Simulation summary

Q: What does DFT (PBEsol) give for anatase-phase TiO2 in which 1 Sc and 1 P replace Ti atoms in a cell of 8 formula units (stress-free Cm structure, most stable atomic arrangement found) (remark: not checked against measurements)?
A: The calculated band gap is 2.39 eV.